DFT results

Compound & Symmetry & System & Theory & Remark & Result \\
\hline
a Ge dangling bond (backed by three O) with added H near the interface of nitrided GeO2 on Ge(001) & - & 5.1 Å into the amorphous GeO2 from interface 1 & HSE & one site in one model; the defect moves or rebonds away from this site; a lower structure may be missing; not checked against measurements & passivation reaction energy (negative if exothermic) exchanging atoms with H2 molecules (Fermi level at mid-gap of Ge) -1.27 eV \\
2-atom Mo cluster on bare Si0.5Ge0.5(100), with buckled dimers (p(2×2)) & - & non-reacted adsorption configuration & GGA-PBEsol & the same calculation in r2SCAN+rVV10 missed its lab check; an atom lies within the surface; may include a change of the surface itself; rests on an intact structure that is metastable against reacting with the surface & energy of the heaped or upright form less the flat-lying form 1.22 eV \\
amorphous indium gallium zinc oxide with an atomic ratio of In:Ga:Zn = 1:3:6 & - & Zn atom (bonded to 4 O; 3.50 Å from the defect) at an O vacancy holding one H (charge -1; as H on metal; the missing O was bonded to 1 In, 1 Ga and 1 Zn; nearest metals Ga at 2.1 Å, Zn at 2.3 Å, Zn at 3.1 Å, In at 3.4 Å and Zn at 3.5 Å) & r²SCAN & not checked against measurements; a learned potential made the glass; it may ionize in a larger cell; metals trap two of the electrons, and in HSE06 such forms are almost never as stable as charge +1; without the cell's charged background, about 0.2 eV higher per unit of positive charge; with the core hole its sign may differ & initial-state Zn 1s binding-energy shift (relative to its element's mean in the defect-free film) -0.17 eV; initial-state Zn 1s binding-energy shift (relative to the same atom without the defect) -0.10 eV \\
a-InGaZnO$_{4}$ & - & Zn atom (neighbours O at 1.93, 1.97, 2.05 and 2.11 Å; H at 1.73 Å; nearest metal In at 3.16 Å; 1.73 Å from the defect) at interstitial H (charge 0; as H on metal; nearest metals Zn at 1.7 Å, Zn at 2.7 Å, Zn at 2.8 Å, Ga at 2.9 Å and Zn at 3.0 Å) & LAK on r2SCAN geometries & a learned potential made the glass; the isotropic part lacks core polarization; this form is never the stable one in HSE06 & isotropic ⁶⁷Zn hyperfine coupling -7.5 MHz; principal ⁶⁷Zn hyperfine value (smallest in size) -10.7 MHz; principal ⁶⁷Zn hyperfine value (middle in size) 15.3 MHz; principal ⁶⁷Zn hyperfine value (largest in size) -27.2 MHz \\
pristine TiN(100) & - & reaction C2H5O* + H2 → EtOH + H* at a full inhibitor layer of ethanol (bound by EtOH → C2H5O* + ½ H2; 6.7 per nm²), lateral cell area: 1.78 nm² & optB88-vdW//r2SCAN+rVV10 & r2SCAN+rVV10 missed its lab check on layers' densities and losses & activation barrier (from the adsorbed state) 0.49 eV; transition-state energy (relative to the separated reactants) 0.52 eV; reaction energy (from the separated reactants to the adsorbed products) 0.46 eV; reaction energy (from the separated reactants to the separated products) 2.17 eV; desorption energy of the gaseous product 1.71 eV \\
amorphous In-Zn oxide (In:Zn = 2:1) & - & O atom (bonded to 1 In and 3 Zn at 1.95 to 2.29 Å), defect-free, quenched sample 2 & LAK on r2SCAN geometries & such values missed their lab check; a learned potential made the glass & quadrupole coupling C_Q of ¹⁷O -2.43 MHz \\
Si (silicon) & - & Au-H pair (Au$_{Si}$–H$_{i}$), charge +1, spin 1/2, about C1 symmetry, nucleus: Si with 4 Si at 2.36 to 2.37 Å, 3.8 Å from the atom with the most spin & r2SCAN on HSE06 geometries & - & net spin on the atom (in its Voronoi cell) 0.027 electrons \\
YAG (Y3Al5O12) & Ia-3d & interstitial Mo & r²SCAN & the spin is unsure; a lower state may be missing & unpaired electrons (charge +6) 0.0; unpaired electrons (charge +5) 1; unpaired electrons (charge +4) 2; unpaired electrons (charge +3) 3; unpaired electrons (charge +2) 2; unpaired electrons (charge +1) 1 \\
Mg and Hf co-doped wurtzite AlN (16.7% and 16.7% of cation sites, respectively) & - & (0001) layer biaxially strained by -3%, one Al$_{32}$Mg$_{8}$Hf$_{8}$N$_{48}$ quasirandom cell, no configurational averaging & r2SCAN+rVV10 & - & mean Born effective charge of N (perpendicular to c) -2.63 e; mean Born effective charge of N (along c) -2.77 e \\
α-cristobalite SiO$_{2}$(101) with NH$_{2}$ at an areal density of 4.9 × 10¹⁴ cm⁻² & - & reaction N-H* + AlMe3 → N-AlMe2* + CH4 (first ligand exchange), periodic cell with a 1.63 nm² cross section & HSE06-D3(BJ)//r2SCAN+rVV10 with a ωB97M-V cluster correction & r2SCAN+rVV10 missed its lab check on barriers; the surface is metastable, as it has a lower form & activation barrier (from the adsorbed state) 1.40 eV; transition-state energy (relative to the separated reactants) -0.14 eV; reverse barrier (from the adsorbed products) 1.59 eV \\
substitutional Cl at a site 2.2 Å below the W(110) surface & - & - & rev-vdW-DF2 & this method missed its lab check on pure metals & substitution energy (Cl taken from gaseous HCl minus ½ H2, W returned to solid W) 4.50 eV; segregation energy (from the like site 4.4 Å deep, negative if this site is favored) -0.21 eV \\
elementary step CH$_{2}$C(C)C* + * → CHC(C)C* + H* on Ni(111) & - & - & harmonic transition-state theory on optB88-vdW//rev-vdW-DF2 & the same calculation in rev-vdW-DF2 missed its lab check on barriers & log10 of the forward rate constant in s⁻¹ (200 °C) 2.6; log10 of the forward rate constant in s⁻¹ (300 °C) 4.3; log10 of the forward rate constant in s⁻¹ (400 °C) 5.6; log10 of the backward rate constant in s⁻¹ (300 °C, per site at unit coverages) 8.4 \\
PF$_{2}$ on the Ni/Si-terminated NiSi(010) surface (b < a < c setting) & - & - & rev-vdW-DF2 & - & net Bader charge on the adsorbate -0.47 e; work function change on adsorption (one adsorbate per 1.16 nm²) 0.20 eV; highest harmonic wavenumber of the adsorbate 756 cm-1 \\
rutile-structured TiO$_{2}$ with Al-for-Ti and F-for-O substitutions (1 and 1, respectively, per 8-f.u. supercell) & - & most stable configuration found, (110)-oriented film coherently strained on IrO$_{2}$, Cm symmetry, ideal rutile axes with a ≤ b & DFT-LDA & not checked against measurements & lattice constant a 4.437 Å; lattice constant b 4.437 Å; lattice constant c 3.140 Å; volume per formula unit 30.90 Å³; largest deviation of a cell angle from 90° 0.7 degrees \\
clean C54-TiSi$_{2}$(001) & - & surface Si atom (bonded to 2 Si and 4 Ti, and to Ga of the adsorbate; 0.1 Å below the adsorbate-free surface's top heavy atom) beside intact adsorbed GaMe3, surface coverage 0.64 nm⁻² & RPBE ΔSCF on r2SCAN+rVV10 geometries & its lab check passed, but had no case like this; the thin slab distorts; the surface is metastable, as it has a lower form; at best metastable, as a reacted form is lower & core-level Si 2p3/2 binding energy (from the Fermi level, calibrated to one measured line) 99.04 eV; core-level Si 2p3/2 binding-energy shift (relative to the substrate's own line) -0.03 eV \\
clean Mo(110) & - & reaction MoO2Cl2 → MoOCl2* + O* at a full inhibitor layer of acetic acid (bound by AcOH → C2H3O* + O* + ½ H2; 3.9 per nm²), surface cell area 1.54 nm², p = 10 Pa & transition-state theory on optB88-vdW//r2SCAN+rVV10 & not checked against measurements; its electronic state is in doubt; the product can fall back, so it assumes a further step that takes 1 s; with estimated vibrations & log10 of the net rate per site in s⁻¹, ignoring competing reactions (250 °C) 4.1; log10 of the net rate per site in s⁻¹, ignoring competing reactions (400 °C) 2.8; log10 of the net rate per site in s⁻¹, ignoring competing reactions (550 °C) -0.2 \\
Mo adatom on freestanding h-BN monolayer with one B vacancy and 3 O substituents on its rim & - & - & RPBE on r2SCAN+rVV10 geometries & the same calculation in r2SCAN+rVV10 missed its lab check & binding energy (at its deepest site, against the free atom, positive if bound) -0.19 eV; energy relative to the free atom (at the transition state for passing through) 3.14 eV; energy relative to an adatom on the pristine sheet (at its deepest site) 0.07 eV; energy relative to an adatom on the pristine sheet (at the transition state for passing through) 3.01 eV \\
Nb/N co-substituted polar orthorhombic Hf$_{0.5}$Zr$_{0.5}$O$_{2}$, Nb at 12.5% of the cation sublattice and N at 6.25% of the anion sublattice & - & cell and ions relaxed to zero stress, single Hf$_{14}$Zr$_{14}$Nb$_{4}$O$_{60}$N$_{4}$ SQS cell, single-domain state, 1 along the long axis, 3 along P measured from the fluorite phase & r2SCAN+rVV10 & - & clamped-ion piezoelectric constant e33 0.64 C/m²; internal-strain part of the piezoelectric constant e33 -2.03 C/m²; clamped-ion elastic constant C33 447 GPa \\
aqueous conversion of [Ni(C4H13N3)(H2O)3]²⁺ (octahedral, triplet, ligand bound by 3 amine N) to [Ni(C4H13N3)(H2O)]²⁺ (square planar, singlet, ligand bound by 3 amine N) & - & balanced by liquid water; ligand, in any protonation state: diethylenetriamine & r2SCAN-D4/SMD//B3LYP-D4 with no outer waters & not checked against measurements & standard Gibbs energy change at 25 °C 41.5 kJ/mol \\
bare buckled-dimer Ge(100), p(2×2) cell, following hydrogen adsorption to 7.8 × 10¹⁴ cm⁻² & - & lateral cell area of 1.28 nm² & r2SCAN+rVV10 & a rebuilt layer, which a real surface needn't reach; from a provisional projection & mean ICOHP of the intact back bonds to Ge before the modification (surface Ge bonded to 1 H of the added atoms) -4.86 eV; mean ICOHP of the intact back bonds to Ge after the modification (surface Ge bonded to 1 H of the added atoms) -5.07 eV \\
tetragonal (P42/nmc) HfO2 with Sc on 9.38% of the cation sites and P on 9.38% of the cation sites & - & stress-free, one quasi-random Hf26Sc3P3O64 cell & HSE & the same calculation in r2SCAN+rVV10 missed its lab check; the tetragonal cell is distorted, and is tetragonal only on average; the cell is held, and may deform if free & mean static permittivity (at fixed strain) 32.1; lowest principal static permittivity (at fixed strain) 22.6; middle principal static permittivity (at fixed strain) 32.6; highest principal static permittivity (at fixed strain) 40.9 \\
GaN (gallium(III) nitride) & - & Fe-vacancy pair (FeGa–VN), charge +2, spin 2, about Cs symmetry, nucleus: Ga with 4 N at 1.94 to 1.96 Å, 3.09 Å from the atom with the most spin, mean of 2 alike & HSE & the isotropic part lacks core polarization & principal ⁶⁹Ga hyperfine value (smallest in size) 6.34 MHz; principal ⁶⁹Ga hyperfine value (middle in size) 7.20 MHz; principal ⁶⁹Ga hyperfine value (largest in size) 10.1 MHz \\
GeBr$_{4}$(s) & - & molecular crystal, SG P21/c, 4 f.u./primitive cell & PBE0-D4//rev-vdW-DF2 & the same calculation in rev-vdW-DF2 missed its lab check on differences between like compounds & static sublimation energy (no vibrations) 70.8 kJ/mol; sublimation enthalpy at 298 K 65.8 kJ/mol; D4 dispersion part of the static sublimation energy 79.9 kJ/mol \\
gas-phase dissociation MoCpCl(CO) → MoCp(CO) + Cl & - & - & B2GP-PLYP-D3(BJ)//ωB97X-D3(BJ) & not checked against measurements; a ground state's spin is unsure; spin-contaminated & bond dissociation energy at 0 K 4.42 eV \\